{"compound": "Pt2AgSe4", "space_group": "I4_1/amd", "system": "sulfur substitutional on selenium, 1 out of 16", "method": "LDA", "DOS near EF (about ±0.4 eV) [states/eV per atom]": 0.440}
{"compound": "Mg4Ag5Bi(110) surface", "space_group": "P4/mmm", "system": "slab thickness = 4.8 Å", "method": "PBEsol", "E_surf [J/m2]": 0.78}
{"compound": "TiNbMoCo(010) surface", "space_group": "Imm2", "system": "slab thickness = 8.5 Å", "method": "r2SCAN", "mean NN distance [Å]": 2.532, "height difference between the highest and lowest nuclei in the film [Å]": 6.424, "shortest interatomic distance [Å]": 2.411}
{"compound": "CaPb2Br6", "system": "neutral antisite lead on the bromine sublattice (next to 3 Pb) in a sheet, 27-atom simulation cell", "method": "r2SCAN", "remark": "doubtful", "valence band maximum below the vacuum level [eV]": 5.48}
{"compound": "Ti15In6Bi2As", "space_group": "Fmmm", "method": "PET-OMAD-S (machine-learned potential)", "bulk elastic modulus [GPa]": 107}
{"compound": "Hf2CSe MAX phase", "system": "neutral antisite selenium on the carbon sublattice, 32-atom cell, μi = μi(pure element)", "method": "PBEsol", "formation enthalpy [eV]": 2.34}
{"compound": "YRuSi", "space_group": "P4/nmm", "system": "neutral Ru interstitial, 24-atom cell", "method": "vdW-DF-cx", "DOS near EF (about ±0.4 eV) [states/eV per atom]": 0.625}
{"compound": "Ba3In2O5Se", "space_group": "P4/mmm", "method": "GW (G0W0@r2SCAN)", "calculated widest gap in the density of states around EF [eV]": 1.947, "calculated E_gap (HOMO-LUMO) [eV]": 1.947}